| Crystal | Space group | System | Functional | Remark | Result |
|---|---|---|---|---|---|
| orthorhombic Al1 Cr5 | Cmmm | (100) surface plane, 8.2 Å slab | DFT-PBEsol | doubtful | work function 4.94 eV |
| rhombohedral I4 Mg1 V1 | R-3m | Sr$_{Mg}$ defect, 1 of 4 replaced | DFT (LDA) | doubtful: it includes the strain energy of another functional's geometry | substitution energy -1.41 eV |